1. silanol-terminated SiO$_2$ (α-cristobalite, (101) face) with 4.9 single ≡Si–OH sites per nm², C atom (in a molecule with no bond to the surface; bonded to 3 H and C; one of 4 alike) of intact adsorbed SiH3(NiPr2), adsorption density 0.61 nm⁻²: r²SCAN+rVV10 length of the C–H bond 1.09 Å, internuclear distance of the carbon-carbon bond 1.52 Å, Δz above the uppermost heavy atom of the adsorbate-free surface 2.0 Å